First-principles data

Crystal & Space group & System & Functional & Remark & Result \\
\hline
SrTiO$_{3}$ in the perovskite structure with 4 Bi and 4 Sc substituting for Sr and Ti, respectively, per 8 f.u. & - & one SQS, relaxed to zero stress, SG Cc, axes pseudocubic with a ≤ b ≤ c, single-domain state at 0 K, constant-strain & PBEsol & the same calculation in r2SCAN+rVV10 missed its lab check; the cell is polar, so this may be a frozen ferroelectric's response; omits the quantum motion that keeps real SrTiO3 non-polar & average total (electronic + ionic) dielectric constant 44.3; ε$_{a}$(0) 53.2; static dielectric constant along b 39.8; total (ionic + electronic) dielectric constant in the c direction 39.8 \\
amorphous In-Ga-Zn oxide (In:Ga:Zn = 2:1:2) & - & In atom (bonded to 6 O at 2.10 to 2.27 Å), defect-free, quenched sample 5 & r2SCAN & such values missed their lab check, which had only other elements; a learned potential made the glass & ¹¹⁵In NMR quadrupolar coupling parameter C_Q 180 MHz; η (EFG) 0.72 \\
cubic B1 N1 & F$\bar{4}$3m & (Mg$_{\mathrm{B}}$ + Be$_{\mathrm{B}}$) complex, charge -1, spin 1/2, about Cs symmetry, nucleus: Be with 4 N at 1.64 to 1.67 Å, part of the defect, 1.64 Å from the atom with the most spin & r2SCAN on HSE06 geometries & - & isotropic hyperfine coupling constant for ⁹Be 5.22 MHz; ⁹Be anisotropic hyperfine parameter b (A∥ = a + 2b) -0.79 MHz; C$_{Q}$(⁹Be) 0.58 MHz; Voronoi spin population of the atom 0.002 electrons \\
bare Co(0001) & - & surface Co atom (bonded to H and 9 Co; level with the adsorbate-free surface's top heavy atom; one of 4 alike) beside the adsorbed product of the step H2 → H* + H* (H2 dissociates at a bond to H), coverage 1.19 per nm² & RPBE ΔSCF on r2SCAN+rVV10 geometries & the product may have lower forms; about the mean of a spin-split line & Co 2p3/2 binding energy shift relative to the substrate peak -0.14 eV \\